DFT results

According to LDA, Cs2Na2Mg4Sb3As (I4mm) has a calculated bandgap energy of 0.6 eV.

At the LDA level, MnCuZn6 (P4/mmm) (+2% biaxial strain in the (001) plane) shows a calculated bandgap energy of 0.0 eV.

According to r2SCAN, SbBi3 (Im-3m) (remark: doubtful) has a mean carrier speed at the Fermi energy of 10.17 10⁵ m/s.

At the AM05 level, ordered In0.875Ga0.125P0.25As0.75 (Pmm2) (+1% biaxial strain parallel to (001)) shows a calculated bandgap energy of 0.0 eV.

According to PBEsol+DMFT, Co7Sn3 (C2/m) has a highest long-lived on-site d-electron moment in the paramagnetic (PM) phase of 0.919 μB, a largest unscreened (instantaneous) d-shell local moment of 1.586 μB and a quasiparticle mass enhancement of 2.274.

At the HSE06 level, ZnGa2SnN4 (Pm) shows a V/N of 12 Å^3/atom.

At the r2SCAN level, Sc3Li4Si4 (Immm) shows an electronic DOS in a window of about ±0.4 eV centered on the Fermi energy of 0.242 states/eV per atom.

At the MACE-MPA-0 (machine-learned potential) level, KLaSn2O6 (P4/mmm) ([100] axis strained uniaxially by -1.2%) shows a V/N of 14 Å^3/atom.

According to MACE-MPA-0 (machine-learned potential), V2GaB (P6_3/mmc) (using the V2GaC cell parameters) has an elastic stiffness coefficient c44 of 135.9 GPa, a Poisson's ratio (Voigt–Reuss–Hill average) of 0.322, an aggregate compressional wave velocity V_P of 6.963 km/s, a polycrystalline shear wave velocity of 3.570 km/s and a Debye temperature derived from elastic moduli of 520.5 K.

According to HLE16, ordered Ba0.5Ca2.5IrO6 (P1) has a magnetic moment of 0.3 μB/atom.

At the r2SCAN level, Li4CoN2 (Immm) shows a G_Hill of 28.38 GPa, a Hill-averaged Young's modulus of 71.93 GPa, a Poisson's ratio (Voigt–Reuss–Hill average) of 0.267, an aggregate compressional wave velocity V_P of 6.418 km/s, a polycrystalline shear wave velocity of 3.617 km/s and a Debye temperature derived from elastic moduli of 515.6 K.

According to PBEsol, CsK2F3 (P-3m1) (remark: doubtful) has a m_h* (harmonic average over directions) of 4.240 m₀.